Computed values

LAK on r2SCAN geometries gives an O atom (bonded to 4 Zn; 2.70 Å from the defect) at interstitial H (charge -1; as H on metal; nearest metals Zn at 1.7 Å, Zn at 1.7 Å, Zn at 1.9 Å, Zn at 3.1 Å and Zn at 3.2 Å) in amorphous ternary oxide containing indium and zinc in a mole ratio of 1 to 5 (remark: such values missed their lab check; a learned potential made the glass; usually not the lowest form at this charge; the sign means little, as η is near 1) a NQCC C_Q for ¹⁷O of 2.35 MHz.
LAK on r2SCAN geometries gives an O atom (bonded to 1 In and 3 Zn; 3.60 Å from the defect) at an O vacancy (charge 0; the missing O was bonded to 2 In and 1 Zn; nearest metals Zn at 1.6 Å, In at 1.7 Å, In at 1.8 Å, In at 3.3 Å and Zn at 3.6 Å) in amorphous ternary oxide containing indium and zinc in a mole ratio of 1 to 2 (remark: such values missed their lab check; a learned potential made the glass) a NQCC C_Q for ¹⁷O of 2.07 MHz.
LAK on r2SCAN geometries gives an O atom (bonded to 3 In and 1 Zn at 1.98 to 2.24 Å) in amorphous ternary oxide containing indium and zinc in a mole ratio of 1 to 1 (defect-free, quenched sample 6) (remark: such values missed their lab check; a learned potential made the glass) a NQCC C_Q for ¹⁷O of 2.37 MHz.
DFT-r2SCAN predicts that an O atom (bonded to 2 In and 2 Zn; 2.90 Å from the defect) at interstitial H (charge +1; as a hydroxyl; nearest metals In at 2.5 Å, Zn at 2.6 Å, In at 2.6 Å, Zn at 2.7 Å and Zn at 2.8 Å) in amorphous In-Ga-Zn oxide (In:Ga:Zn = 2:1:3) (remark: such values missed their lab check; a learned potential made the glass) has a NQCC C_Q for ¹⁷O of 2.56 MHz and a η (EFG) of 0.55.
LAK on r2SCAN geometries gives an O atom (bonded to 3 In and 1 Zn at 2.11 to 2.22 Å) in amorphous In-Ga-Zn oxide (In:Ga:Zn = 3:2:1) (defect-free, quenched sample 6) (remark: such values missed their lab check; a learned potential made the glass; the sign means little, as η is near 1) a NQCC C_Q for ¹⁷O of -3.24 MHz.
HSE06 on r2SCAN geometries predicts that an O atom (bonded to 4 In; 3.06 Å from the defect) at an O vacancy holding two H (charge 0; as two H on metals; the missing O was bonded to 3 In; nearest metals In at 1.8 Å, In at 2.2 Å, In at 2.3 Å, In at 3.1 Å and In at 3.3 Å) in amorphous In-Zn oxide (In:Zn = 5:1) (remark: such values missed their lab check; a learned potential made the glass; includes a lasting rearrangement of the glass) has a NQCC C_Q for ¹⁷O of -2.77 MHz.
LAK on r2SCAN geometries predicts that an O atom (bonded to 1 In, 1 Ga and 1 Zn; 3.68 Å from the defect) at an O vacancy (charge +2; the missing O was bonded to 4 In; nearest metals In at 2.0 Å, In at 2.3 Å, In at 2.3 Å, In at 2.4 Å and Ga at 3.8 Å) in amorphous indium gallium zinc oxide with an atomic ratio of In:Ga:Zn = 2:3:1 (remark: such values missed their lab check; a learned potential made the glass; includes a lasting rearrangement of the glass) has a NQCC C_Q for ¹⁷O of 4.10 MHz.
LAK on r2SCAN geometries gives an O atom (bonded to 4 In; 3.55 Å from the defect) at interstitial H (charge -1; as a hydroxyl; nearest metals In at 2.3 Å, In at 2.7 Å, In at 2.7 Å, In at 2.8 Å and In at 3.1 Å) in amorphous In2O3 (remark: such values missed their lab check; a learned potential made the glass; it may ionize in a larger cell; metals trap two of the electrons, and in HSE06 such forms are almost never as stable as charge +1; includes a lasting rearrangement of the glass) a NQCC C_Q for ¹⁷O of -2.25 MHz.
DFT-r2SCAN gives an O atom (bonded to 2 In and 1 Ga; 2.83 Å from the defect) at an O vacancy (charge +2; the missing O was bonded to 3 Ga; nearest metals Ga at 1.9 Å, Ga at 2.1 Å, Ga at 2.4 Å, Ga at 3.1 Å and In at 3.3 Å) in amorphous In-Ga oxide (In:Ga = 1:2) (remark: such values missed their lab check; a learned potential made the glass) a NQCC C_Q for ¹⁷O of 6.27 MHz and a η (EFG) of 0.37.
DFT-r2SCAN predicts that an O atom (bonded to 3 In and 1 Ga; 2.38 Å from the defect) at interstitial H (charge -1; as a hydroxyl; nearest metals In at 2.5 Å, In at 2.6 Å, In at 2.7 Å, In at 2.7 Å and In at 3.0 Å) in amorphous indium gallium zinc oxide with an atomic ratio of In:Ga:Zn = 10:1:1 (remark: such values missed their lab check; a learned potential made the glass; it may ionize in a larger cell; metals trap two of the electrons, and in HSE06 such forms are almost never as stable as charge +1; includes a lasting rearrangement of the glass) has a NQCC C_Q for ¹⁷O of -2.53 MHz and a η (EFG) of 0.21.
HSE06 on r2SCAN geometries predicts that an O atom (bonded to 2 Ga and 1 Zn; to 1 In, 2 Ga and 1 Zn without the defect; 3.96 Å from the defect) at an O vacancy (charge +2; the missing O was bonded to 1 In and 3 Zn; nearest metals Zn at 2.0 Å, Zn at 2.5 Å, In at 2.5 Å, Zn at 2.9 Å and Zn at 3.2 Å) in InGaZnO<sub>4</sub> in a low-density amorphous state at 4.75 g/cm³ (remark: such values missed their lab check; a learned potential made the glass) has a NQCC C_Q for ¹⁷O of 2.56 MHz.
LAK on r2SCAN geometries gives an O atom (bonded to 4 In; 2.92 Å from the defect) at an O vacancy with one H 2.6 Å away (charge -1; as H on metal; the missing O was bonded to 3 In and 1 Zn; the metals nearest to the vacant site are Ga at 1.7 Å, In at 1.7 Å, In at 2.5 Å, In at 2.9 Å and Zn at 3.2 Å) in amorphous indium gallium zinc oxide with an atomic ratio of In:Ga:Zn = 4:1:1 (remark: such values missed their lab check; a learned potential made the glass; metals trap two of the electrons, and in HSE06 such forms are almost never as stable as charge +1) a NQCC C_Q for ¹⁷O of 1.69 MHz.
LAK on r2SCAN geometries gives an O atom (bonded to 1 Ga and 3 Zn at 1.92 to 2.09 Å) in amorphous ternary oxide containing gallium and zinc in a mole ratio of 1 to 2 (defect-free, quenched sample 3) (remark: such values missed their lab check; a learned potential made the glass) a NQCC C_Q for ¹⁷O of -3.54 MHz.
HSE06 on r2SCAN geometries gives an O atom (bonded to 2 In, 1 Ga and 1 Zn; 3.88 Å from the defect) at an O vacancy holding two H (charge 0; as two H on metals; the missing O was bonded to 3 Ga and 1 Zn; nearest metals Ga at 1.7 Å, Ga at 2.0 Å, Ga at 2.4 Å, Zn at 2.7 Å and Ga at 3.5 Å) in amorphous In-Ga-Zn oxide (In:Ga:Zn = 1:4:1) (remark: such values missed their lab check; a learned potential made the glass; the sign means little, as η is near 1) a NQCC C_Q for ¹⁷O of -3.31 MHz.
HSE06 on r2SCAN geometries predicts that an O atom (bonded to 4 In; 2.73 Å from the defect) at interstitial H (charge +1; as a hydroxyl; nearest metals Ga at 2.4 Å, In at 2.6 Å, In at 2.7 Å, Zn at 2.8 Å and In at 3.0 Å) in amorphous indium gallium zinc oxide with an atomic ratio of In:Ga:Zn = 3:1:1 (remark: such values missed their lab check; a learned potential made the glass; the sign means little, as η is near 1) has a NQCC C_Q for ¹⁷O of 2.16 MHz.
DFT-r2SCAN gives an O atom (bonded to 2 In and 2 Zn; 2.90 Å from the defect) at interstitial H (charge +1; as a hydroxyl; nearest metals Zn at 2.2 Å, In at 2.5 Å, Zn at 2.5 Å, In at 2.5 Å and In at 2.6 Å) in amorphous indium gallium zinc oxide with an atomic ratio of In:Ga:Zn = 5:1:6 (remark: such values missed their lab check; a learned potential made the glass) a NQCC C_Q for ¹⁷O of 2.13 MHz and a η (EFG) of 0.78.